Simulation summary

1. CuSiAsS (space group R3m, #160): r²SCAN one-dimensional rms displacement of Cu atoms at 298 K 0.112 Å, one-dimensional rms displacement of Si atoms at 298 K 0.082 Å, one-dimensional rms displacement of As atoms at 298 K 0.079 Å, one-dimensional rms displacement of S atoms at 298 K 0.091 Å
2. hexagonal WSi2 (space group P6222), electrons: HSE06 + spin-orbit coupling Seebeck coefficient at 900 K and a carrier concentration of 1e+18 cm⁻³ -17 μV K⁻¹, Seebeck coefficient at 900 K and a carrier concentration of 1e+19 cm⁻³ -138 μV K⁻¹, Seebeck coefficient at 900 K and a carrier concentration of 1e+20 cm⁻³ -308 μV K⁻¹, Seebeck coefficient at 900 K and a carrier concentration of 1e+21 cm⁻³ -161 μV K⁻¹